Computed values

When a neutral missing Sc atom (10-fold site) in Sc₄InS₂ (Cmcm) (cell size N_atoms = 28) is calculated with DFT (PBEsol) (remark: doubtful: it relaxed to a cell whose proportions differ from the given one's by over 8%), the D(E) averaged from about 0.4 eV below to about 0.4 eV above EF is 0.663 states/eV per atom.
When an Ag-on-Ni substitution (site 1 of 5) in NbCrNi₁₄ (P4/mmm) (substituted fraction x = 1/28) is calculated with mBEEF, the D(E) averaged from about 0.4 eV below to about 0.4 eV above EF is 0.830 states/eV per atom, the spin polarisation near the Fermi level is -28.12 %, the total magnetization of the cell is 14.84 μ_B and the highest spin magnetic moment among all atomic sites is 2.461 μ_B.
We ran r²SCAN+SOC on a neutral Pt-on-As antisite (site 2 of 2) in CaPtAs (P-6m2) (36-atom supercell, referenced to the pure elements) (remark: doubtful: it includes the strain energy of another functional's geometry) and found that its ΔEf is 1.76 eV.
When Ir₄Mg₃Si (Fmmm) is calculated with DFT (PBEsol), the D(E) averaged from about 0.4 eV below to about 0.4 eV above EF is 0.413 states/eV per atom.